Simulation summary

Task: estimate the r2SCAN result for Sr6Zn5In in Cmmm, no. 65.
Answer: plasma frequency ωp 3.68 eV, root-mean-square Fermi velocity 4.85 ×10⁵ m/s, resistivity–mean free path product (ρλ) 19.6 ×10⁻¹⁶ Ω m², minimum plasma energy ħω_p 3.48 eV, maximum plasma energy ħω_p 3.81 eV and ρλ product along the best axis 17.7 ×10⁻¹⁶ Ω m²

Task: estimate the r2SCAN result for FeRhAu in Cmcm, no. 63.
Answer: plasma frequency ωp 4.93 eV, root-mean-square Fermi velocity 5.44 ×10⁵ m/s, resistivity–mean free path product (ρλ) 13.8 ×10⁻¹⁶ Ω m², minimum plasma energy ħω_p 4.64 eV, maximum plasma energy ħω_p 5.24 eV and ρλ product along the best axis 12.6 ×10⁻¹⁶ Ω m²

Q: What does r2SCAN give for BaAlSn3 in Cmcm, no. 63?
A: The plasma frequency ωp is 4.95 eV, the root-mean-square Fermi velocity is 9.01 ×10⁵ m/s, the resistivity–mean free path product (ρλ) is 19.7 ×10⁻¹⁶ Ω m², the minimum plasma energy ħω_p is 1.57 eV, the maximum plasma energy ħω_p is 5.97 eV and the ρλ product along the best axis is 13.7 ×10⁻¹⁶ Ω m².

Q: What does r2SCAN give for HfPd7As2 in I4/mmm, no. 139?
A: The plasma frequency ωp is 3.75 eV, the root-mean-square Fermi velocity is 4.46 ×10⁵ m/s, the resistivity–mean free path product (ρλ) is 16.7 ×10⁻¹⁶ Ω m², the minimum plasma energy ħω_p is 3.07 eV, the maximum plasma energy ħω_p is 4.05 eV and the ρλ product along the best axis is 14.0 ×10⁻¹⁶ Ω m².